Simulation summary

We ran DFT (PBE) on a nanosheet of GeSb₂STe₃ (ε_yy = +3%, other strain components zero, y in-plane and ⊥ shortest lattice vector) (remark: doubtful) and found that its electron affinity is 4.74 eV.

We ran HSE06@PBE on a sheet of Hf2Pt2Se3S5 (+0.75% biaxial strain in its plane) and found that its electron affinity is 4.52 eV.

When a sheet of WMoTe4 is calculated with rev-vdW-DF2, the electron affinity is 3.89 eV.

When a sheet of GeSSe (on the lattice of SnSSe) is calculated with DFT (PBEsol) (remark: doubtful), the electron affinity is 5.86 eV.

We ran DFT (PBEsol) on a nanosheet of SnPtS₂Se₂ (uniaxial ΔL/L_0 = +0.5% along the in-plane direction orthogonal to a shortest lattice vector) (remark: doubtful) and found that its electron affinity is 4.57 eV.

We ran DFT (PBEsol) on a nanosheet of InScSTe₂ (remark: doubtful) and found that its electron affinity is 4.68 eV.

We ran HSE03 on a sheet of BiGaTe3 (remark: doubtful) and found that its electron affinity is 4.97 eV.

When a nanosheet of Ga₂SeS is calculated with revPBE+D3(BJ) (remark: doubtful), the electron affinity is 3.72 eV.

When a nanosheet of Ga₂TeSe (ε_yy = +2%, other strain components zero, y in-plane and ⊥ shortest lattice vector) is calculated with DFT-LDA (remark: doubtful), the electron affinity is 4.72 eV.

When a nanosheet of TiSn₂S₆ is calculated with DFT (PBEsol), the electron affinity is 5.83 eV.

We ran HSE03 on a nanosheet of antimony telluride (Sb₂Te₃) (+1.5% equibiaxial in-plane strain) and found that its electron affinity is 4.41 eV.

When a nanosheet of Mo₂S₃Se (+0.5% equibiaxial in-plane strain) is calculated with SCAN (remark: doubtful), the electron affinity is 4.58 eV.

We ran DFT (PBE) on a nanosheet of cadmium iodide (CdI₂) and found that its electron affinity is 3.92 eV.

When a nanosheet of Sn₃PbO₄ (ε_yy = +1.6%, other strain components zero, y in-plane and ⊥ shortest lattice vector) is calculated with rSCAN (remark: doubtful), the electron affinity is 2.74 eV.

When a nanosheet of SnSiS₂Se₂ (+1.5% equibiaxial in-plane strain) is calculated with r2SCAN meta-GGA (remark: doubtful), the electron affinity is 5.86 eV.

We ran HSE06@PBE on a nanosheet of indium monotelluride (InTe) and found that its electron affinity is 3.51 eV.

When a sheet of LiInCl4 is calculated with HSE06 hybrid DFT, the electron affinity is 4.17 eV.

We ran DFT (PBEsol) on a sheet of SnSeS and found that its electron affinity is 5.42 eV.

We ran r2SCAN meta-GGA on a nanosheet of Zr₂PtSe₆ and found that its electron affinity is 4.81 eV.

When a nanosheet of SnGeRhVTe₆ is calculated with HSE06 hybrid DFT (remark: doubtful), the electron affinity is 4.19 eV.

When a sheet of TlI is calculated with HSE06@PBE, the electron affinity is 2.47 eV.

When a nanosheet of TaReS₄ is calculated with DFT (PBEsol), the electron affinity is 4.36 eV.

We ran DFT (PBEsol) on a nanosheet of WMoSe₄ (with the lattice vectors of WMoS₄) and found that its electron affinity is 3.75 eV.

We ran DFT (PBE) on a sheet of InS (-1% biaxial strain in its plane) and found that its electron affinity is 3.74 eV.